Calculated properties

β-niobium hemicarbide (No. 162), (11-20) face, 5.4-Å-thick slab; PET-MAD-S 1.6 (machine-learned potential); E_surf: 3.2 J m-2
AgCu2 (No. 139), (110) face, 7.7-Å-thick slab; mBEEF (remark: doubtful: it includes the strain energy of another functional's geometry); E_surf: 1.1 J m-2
YPd3Au4 (No. 139), (100) face, 6.1-Å-thick slab; r2SCAN; E_surf: 1.2 J m-2
FeCo2Ni (P4mm), (110) surface, 5.2 Å film; HSE06 (remark: doubtful: it includes the strain energy of another functional's geometry); E_surf: 1.8 J m-2
ordered CdS0.8Se0.2 (No. 82), (100) face, 18.6-Å-thick slab; PBEsol; E_surf: 0.8 J m-2
Zr2Ru3PdSi3 (No. 38), (110) face, 5.3-Å-thick slab; PBEsol; E_surf: 2.3 J m-2
NbIr4Al5 (No. 123), (110) face, 8.4-Å-thick slab; HSE06 (remark: doubtful: it includes the strain energy of another functional's geometry); E_surf: 2.2 J m-2
FeB-type zirconium monogermanide, (001) face, 13.4-Å-thick slab; LDA (remark: doubtful: it includes the strain energy of another functional's geometry); E_surf: 1.7 J m-2
TiTa2Nb2 (No. 12), (110) face, 8.7-Å-thick slab; PBEsol; E_surf: 2.6 J m-2
orthorhombic bismuth vanadium tetraoxide, (010) face, 17.8-Å-thick slab; LDA (remark: doubtful: it includes the strain energy of another functional's geometry); E_surf: 0.5 J m-2
Ti4C3Bi (No. 166), (11-20) face, 4.7-Å-thick slab; r2SCAN; E_surf: 2.5 J m-2
Cs2TcBr6 (Fm-3m), (110) surface, 7.4 Å film; r2SCAN+SOC (remark: doubtful: it includes the strain energy of another functional's geometry); E_surf: 0.1 J m-2